First-principles data

Y$_{3}$C$_{3}$SBr (C2/m) / r2SCAN+rVV10 / density: 4.66 g/cm³ / energy above competing phases: 4 meV/atom / cohesive energy: 6.36 eV/atom / states at Fermi level: 0.24 per eV per atom
cristobalite-type PON (I2$_{1}$2$_{1}$2$_{1}$) / r2SCAN, static, by perturbation theory / powder-averaged static d: 2.07 pm/V / largest static d for like polarisations: 2.82 pm/V
ytterbium chloride (YbCl$_{2}$) (Pnnm), temperature: 300 / Boltzmann equation in PET-OMat, on a structure that the potential relaxed and DFT didn't / mean lattice thermal conductivity at 300 K by the Boltzmann equation in a learned potential: 1.39 W/(m K) / lattice thermal conductivity in its best direction at 300 K by the Boltzmann equation in a learned potential: 1.89 W/(m K) / lattice thermal conductivity in its worst direction at 300 K by the Boltzmann equation in a learned potential: 1.03 W/(m K) / ratio of the best direction's lattice thermal conductivity to the worst's at 300 K by the Boltzmann equation in a learned potential: 1.83 / mean lattice thermal conductivity with one isotope of each element at 300 K by the Boltzmann equation in a learned potential: 1.40 W/(m K) / mean width of the phonons, as a share of their frequency, at 300 K by the Boltzmann equation in a learned potential: 5.6 %
lithium silver iron fluoride (Li$_{2}$AgFeF$_{6}$) (R3), transition: Néel / r2SCAN+U fit to orders / Curie-Weiss temperature by the fit to orders: -5 K
CaF2-type CoSi$_{2}$ / anisotropic Eliashberg theory in PBEsol / superconducting temperature by anisotropic Eliashberg theory: 0.4 K; vs measured: superconducting temperature 1.4 K
BaVO3F (Pnma) / a learned potential, harmonic, on a structure that the potential relaxed and DFT didn't / lowest optical phonon at Γ (negative if imaginary) by a learned potential: 43 cm⁻¹ / highest phonon at Γ without the LO shift by a learned potential: 943 cm⁻¹ / lowest phonon among the waves that double the cell (negative if imaginary) by a learned potential: 23 cm⁻¹ / most imaginary phonon (negative, or 0 if there is none) by a learned potential: 0 cm⁻¹ / top of the phonon spectrum by a learned potential: 1010 cm⁻¹ / mean phonon frequency by a learned potential: 339 cm⁻¹
Hf$_{4}$CNCl$_{4}$ (P2/m) / r2SCAN+rVV10 / width of the hyperbolic range of photon energy: 1.11 eV / chroma C*: 12 / lightness L*: 73 / redness a*: 5 / yellowness b*: 11 / least plasma energy over polarisations: 0.46 eV
lithium niobium sulfide (Li$_{3}$NbS$_{4}$) (Pm-3m) / r2SCAN+rVV10 / net moment: 0.00 μB/atom